ScNi6Sn6 [P6/mmm, no. 191] was studied in DFT-r2SCAN, where its colour CIELAB (L*) equals 77, its colour CIELAB (a*) equals -1, its colour CIELAB (b*) equals 3 and its colour CIELAB (C*) equals 3.
RbEuS2 [R-3m] was studied in r²SCAN+rVV10, where its colour CIELAB (L*) equals 42, its colour CIELAB (a*) equals 2, its colour CIELAB (b*) equals -8 and its colour CIELAB (C*) equals 8.